DFT results

crystal & space group & case & theory & result \\
\hline
Ge3C & P-4m2 & - & DFT (LDA) & lowest optical phonon frequency at Γ (imaginary shown as negative) 96.55 cm⁻¹ \\
Ta6FeNi & Pm-3 & - & DFT-r2SCAN & electronic density of states near the Fermi level (within about 0.2 eV) 0.632 states/eV per atom \\
BiSbTe3 & Cm & - & PET-OMat-S+D3(BJ) (machine-learned potential) & V/N 32.9 Å³ per atom \\
inverse spinel MgGa2O4 & Imma & +1.5% uniaxial strain along [001] & DFT-PBEsol & total energy per atom referenced to zero strain 1.182 meV/atom; uniaxial stress σ (positive in tension) 2.663 GPa \\